With SevenNet-0 (machine-learned potential), we obtain for WSiC2 [P3m1, #156] a VRH shear modulus G of 56.19 GPa, a Young's modulus E in the Hill approximation of 155.6 GPa, an elastic constant C11 of 315.9 GPa, an elastic constant C12 of 169.6 GPa, an elastic constant C13 of 178.9 GPa and an elastic constant C33 of 343.9 GPa.
With PET-OMat-S+D3(BJ) (machine-learned potential), we obtain for TiCl4 [P2/c, #13] a VRH shear modulus G of 7.12 GPa and a Young's modulus E in the Hill approximation of 18.05 GPa.
Calculations on CaCdSn2O6 [R3, #146] with MACE-MPA-0+D3(BJ) (machine-learned potential) yield a VRH shear modulus G of 51.53 GPa, a Young's modulus E in the Hill approximation of 137.1 GPa, a maximum phonon frequency at Γ (simulation cell) of 603.9 cm⁻¹, a mixing energy relative to CaSnO3 and CdSnO3 in the R-3 structure of -6.186 meV/atom, an isotropic Poisson ratio (VRH) of 0.330 and a speed of sound (longitudinal, polycrystalline) of 5.816 km/s.
Calculations on La2ThIr3Cd3 [Amm2, #38] with PET-OMat-S (machine-learned potential) yield a VRH shear modulus G of 30.14 GPa, a Young's modulus E in the Hill approximation of 81.80 GPa, a maximum phonon frequency at Γ (simulation cell) of 160.5 cm⁻¹, a mixing energy relative to ThIrCd and LaIrCd in the P-62m structure of -10.63 meV/atom, an isotropic Poisson ratio (VRH) of 0.357 and a speed of sound (longitudinal, polycrystalline) of 3.462 km/s.